Simulation summary

When an In atom (with a share of the trapped electrons; neighbours O at 2.08, 2.22, 2.26, 2.45 and 2.46 Å; nearest metal Zn at 2.58 Å; 4.91 Å from the defect) at interstitial H (charge -1; as a hydroxyl; nearest metals Zn at 2.4 Å, Ga at 2.4 Å, Zn at 2.4 Å, Zn at 2.7 Å and Ga at 3.1 Å) in amorphous In-Ga-Zn oxide (In:Ga:Zn = 2:1:3) is calculated with LAK ΔSCF on r2SCAN geometries (remark: not checked against measurements; a learned potential made the glass; it may ionize in a larger cell; metals trap two of the electrons, and in HSE06 such forms are almost never as stable as charge +1; without the cell's charged background, about 0.2 eV higher per unit of positive charge), the indium 3d core-level binding energy minus its mean value in the film without defects is -1.07 eV.

When an In atom (neighbours O at 2.07, 2.14, 2.17, 2.22 and 2.34 Å; H at 1.82 Å; nearest metal In at 3.17 Å; 1.82 Å from the defect) at interstitial H (charge -1; as H on metal; nearest metals In at 1.8 Å, In at 1.9 Å, Zn at 2.2 Å, Zn at 3.5 Å and In at 3.5 Å) in amorphous In-Zn oxide (In:Zn = 5:1) is calculated with LAK ΔSCF on r2SCAN geometries (remark: not checked against measurements; a learned potential made the glass; usually not the lowest form at this charge; without the cell's charged background, about 0.2 eV higher per unit of positive charge), the indium 3d core-level binding energy minus its mean value in the film without defects is -0.44 eV.

When an In atom (with a share of the trapped electrons; neighbours O at 2.07, 2.13 and 2.13 Å; H at 2.34 Å; nearest metal In at 2.97 Å; 1.66 Å from the defect) at an O vacancy with one H 3.6 Å away (charge -1; as H on metal; the missing O was bonded to 3 In and 1 Zn; the metals nearest to the vacant site are In at 1.7 Å, In at 2.0 Å, In at 2.3 Å, In at 3.5 Å and In at 3.9 Å) in amorphous indium gallium zinc oxide with an atomic ratio of In:Ga:Zn = 10:1:1 is calculated with r2SCAN ΔSCF (remark: not checked against measurements; a learned potential made the glass; it may ionize in a larger cell; metals trap two of the electrons, and in HSE06 such forms are almost never as stable as charge +1; without the cell's charged background, about 0.2 eV higher per unit of positive charge), the indium 3d core-level binding energy minus its mean value in the film without defects is -0.25 eV.

We ran r2SCAN ΔSCF on an In atom (with a share of the trapped electrons; neighbours O at 2.02, 2.09 and 2.23 Å; nearest metal Ga at 2.69 Å; 1.57 Å from the defect) at an O vacancy holding one H (charge -1; as H on metal; the missing O was bonded to 3 In and 1 Ga; nearest metals In at 1.6 Å, Ga at 1.7 Å, In at 2.4 Å, In at 2.4 Å and Ga at 3.6 Å) in In-Ga-O in the amorphous phase (In:Ga at. ratio 1:1) (remark: not checked against measurements; a learned potential made the glass; metals trap two of the electrons, and in HSE06 such forms are almost never as stable as charge +1; without the cell's charged background, about 0.2 eV higher per unit of positive charge) and found that its indium 3d core-level binding energy minus its mean value in the film without defects is -0.13 eV.

When an In atom (with a share of the trapped electrons; neighbours O at 2.13, 2.19, 2.21 and 2.24 Å; nearest metal In at 2.80 Å; 3.03 Å from the defect) at interstitial H (charge -1; as a hydroxyl; nearest metals Zn at 2.3 Å, In at 2.4 Å, In at 2.5 Å, In at 3.0 Å and In at 3.2 Å) in amorphous indium gallium zinc oxide with an atomic ratio of In:Ga:Zn = 3:1:1 is calculated with LAK ΔSCF on r2SCAN geometries (remark: not checked against measurements; a learned potential made the glass; it may ionize in a larger cell; metals trap two of the electrons, and in HSE06 such forms are almost never as stable as charge +1; without the cell's charged background, about 0.2 eV higher per unit of positive charge), the indium 3d core-level binding energy minus its mean value in the film without defects is -0.10 eV.

When an In atom (with a share of the trapped electrons; neighbours O at 2.11, 2.16, 2.23 and 2.54 Å; nearest metal In at 2.87 Å; 1.7 Å from the defect) at an O vacancy (charge 0; the missing O was bonded to 3 In; nearest metals In at 1.7 Å, In at 2.1 Å, In at 3.4 Å, In at 3.6 Å and In at 3.8 Å) in amorphous In-Zn oxide (In:Zn = 2:1) is calculated with r2SCAN ΔSCF (remark: not checked against measurements; a learned potential made the glass; it may ionize in a larger cell), the indium 3d core-level binding energy minus its mean value in the film without defects is -0.51 eV.

We ran HSE06 ΔSCF on r2SCAN geometries on an In atom (with a share of the trapped electrons; neighbours O at 2.13, 2.14, 2.37 and 2.54 Å; nearest metal In at 2.88 Å; 3.0 Å from the defect) at interstitial H (charge -1; as a hydroxyl; nearest metals Zn at 2.4 Å, Zn at 2.6 Å, Ga at 2.7 Å, In at 2.7 Å and In at 3.0 Å) in amorphous indium gallium zinc oxide with an atomic ratio of In:Ga:Zn = 3:2:1 (remark: not checked against measurements; a learned potential made the glass; metals trap two of the electrons, and in HSE06 such forms are almost never as stable as charge +1; includes a lasting rearrangement of the glass; without the cell's charged background, about 0.2 eV higher per unit of positive charge) and found that its indium 3d core-level binding energy minus its mean value in the film without defects is 0.10 eV.

We ran r2SCAN ΔSCF on an In atom (with a share of the trapped electrons; neighbours O at 2.09, 2.25 and 2.32 Å; H at 2.21 Å; nearest metal In at 2.88 Å; 1.92 Å from the defect) at an O vacancy with one H 2.5 Å away (charge -1; as H on metal; the missing O was bonded to 3 In; the metals nearest to the vacant site are In at 1.9 Å, In at 2.2 Å, In at 2.4 Å, In at 2.5 Å and Ga at 3.6 Å) in amorphous indium gallium zinc oxide with an atomic ratio of In:Ga:Zn = 5:1:6 (remark: not checked against measurements; a learned potential made the glass; it may ionize in a larger cell; metals trap two of the electrons, and in HSE06 such forms are almost never as stable as charge +1; includes a lasting rearrangement of the glass; without the cell's charged background, about 0.2 eV higher per unit of positive charge) and found that its indium 3d core-level binding energy minus its mean value in the film without defects is -0.13 eV.

When an In atom (with a share of the trapped electrons; neighbours O at 2.08, 2.14, 2.19, 2.29 and 2.43 Å; nearest metal Ga at 2.85 Å; 2.31 Å from the defect) at an O vacancy (charge 0; the missing O was bonded to 3 In and 1 Ga; nearest metals In at 1.5 Å, Ga at 1.8 Å, In at 2.3 Å, In at 2.4 Å and Zn at 3.0 Å) in amorphous In-Ga-Zn oxide (In:Ga:Zn = 3:1:2) is calculated with LAK ΔSCF on r2SCAN geometries (remark: not checked against measurements; a learned potential made the glass; it may ionize in a larger cell), the indium 3d core-level binding energy minus its mean value in the film without defects is -0.28 eV.

When an In atom (with a share of the trapped electrons; neighbours O at 2.11, 2.12, 2.24 and 2.24 Å; nearest metal Ga at 2.64 Å; 1.62 Å from the defect) at an O vacancy (charge 0; the missing O was bonded to 2 In and 1 Ga; nearest metals In at 1.6 Å, Ga at 1.8 Å, In at 2.7 Å, Ga at 3.0 Å and Ga at 3.3 Å) in In-Ga-O in the amorphous phase (In:Ga at. ratio 1:2) is calculated with HSE06 ΔSCF on r2SCAN geometries (remark: not checked against measurements; a learned potential made the glass), the indium 3d core-level binding energy minus its mean value in the film without defects is -0.41 eV.

When an In atom (neighbours O at 2.04, 2.05, 2.09, 2.17 and 2.24 Å; nearest metal Ga at 3.06 Å; 2.64 Å from the defect) at interstitial H (charge +1; as a hydroxyl; nearest metals Ga at 2.4 Å, Zn at 2.5 Å, In at 2.6 Å, In at 3.1 Å and Zn at 3.1 Å) in a-InGaZnO4 (cooling rate 3 K/ps) is calculated with LAK ΔSCF on r2SCAN geometries (remark: not checked against measurements; a learned potential made the glass; without the cell's charged background, about 0.2 eV higher per unit of positive charge), the indium 3d core-level binding energy minus its mean value in the film without defects is 0.00 eV.

When a pair made of In incorporated on the Zn sublattice and Li incorporated on the Zn sublattice in wurtzite ZnO [P6_3mc] (charge 0, atom: In with 4 O at 2.02 to 2.10 Å, part of the defect) is calculated with HSE06 ΔSCF on r2SCAN geometries (remark: such values missed their lab check, which had only other elements), the In 3d core-level shift with respect to In_Zn in the +1 charge state is -0.54 eV.